r2SCAN+rVV10 predicts that triclinic C16H28N2O4 (space group P-1) has an average net Bader charge per C atom of 0.30 e, an average net Bader charge per H atom of 0.08 e, an average net Bader charge per O atom of -1.18 e and an average net Bader charge per N atom of -1.10 e.